Computed values

| formula | case | theory | remark | result |
|---|---|---|---|---|
| alpha-GaN | Al–H defect pair (Al_Ga–H_i), charge -1, Cs symmetry, local vibrational mode: the highest of 6 | r2SCAN | - | share of the mode's kinetic energy (on the defect's H) 0.97; angle of the motion from the c axis (for the defect's H) 83 degrees |
| adlayer of N(CH3)2 on Si-terminated IrSi(011) (axes b < a < c) | 1.57 nm² cell | rev-vdW-DF2 | not checked against measurements; a forced packing, past saturation | mean formation energy per adsorbate (5.7 per nm², against CH4(g), NH3(g) and H2(g)) 1.29 eV |
| amorphous In-Ga-Zn-O (In:Ga:Zn = 1:1:4) | H atom (neighbours Zn at 1.63 Å (which has 3 O), Zn at 1.98 Å (4 O); nearest O at 2.72 and 2.72 Å) at interstitial H (charge -1; as H on metal; nearest metals Zn at 1.6 Å, Zn at 2.0 Å, Zn at 2.5 Å, Zn at 2.7 Å and Zn at 3.1 Å) | LAK on r2SCAN geometries | such values missed their lab check, which had only other elements; a learned potential made the glass; usually not the lowest form at this charge | quadrupole coupling C_Q of ²H 0.055 MHz; field-gradient asymmetry η 0.31 |
| gas-phase dissociative electron attachment e⁻ + Sn(NEtMe)4 → Sn(NEtMe)3 + NEtMe⁻ | - | r2SCAN-D4//ωB97X-D3(BJ) | not checked against measurements | thermochemical threshold energy at 0 K 1.43 eV |
| the reaction CH2CH* → CH2C* + H* on Ni-terminated δ-Ni2Si(100) (axes b < a < c) | - | harmonic transition-state theory on optB88-vdW//rev-vdW-DF2 | the same calculation in rev-vdW-DF2 missed its lab check on barriers | log10 of the forward rate constant in s⁻¹ (200 °C) 4.1; log10 of the forward rate constant in s⁻¹ (300 °C) 5.8; log10 of the forward rate constant in s⁻¹ (400 °C) 6.9; log10 of the backward rate constant in s⁻¹ (300 °C, per site at unit coverages) 8.1 |
| conversion of one Ru(PF3)5(g) with 15 HCHO(g) to Ru(s), releasing 15 CO(g), 5 PH3(g) and 15 HF(g) | - | ωB97M(2) with measured sublimation enthalpies | the same calculation in ωB97M-V missed its lab check | reaction enthalpy at 298 K 9.87 eV |
| clean (001) surface of C54-type TiSi2 | reaction Mo(cht)(CO)3 → Mo(cht)(CO)2* + CO* (Mo(cht)(CO)3 = tricarbonyl(cycloheptatriene)molybdenum), 1.57 nm² cell | rev-vdW-DF2//r2SCAN+rVV10 | r2SCAN+rVV10 missed its lab check on barriers; a structure isn't fully relaxed; its electronic state is in doubt; other bonds change too; the slab has a lower form | transition-state energy (relative to the separated reactants) -2.71 eV |
| cluster of 5 copper atoms on the tungsten (110) surface with half a monolayer of oxygen ordered (2×1) in threefold hollow sites | lowest heaped or upright form | r2SCAN+rVV10 | - | shortest Cu-Cu distance within the cluster 2.28 Å; shortest distance to a surface O atom 1.88 Å; net Bader charge on the cluster 0.21 e; net Hirshfeld spin moment on the cluster 0.0 μB; adhesion energy against the free cluster frozen in this shape (positive if bound) 8.50 eV |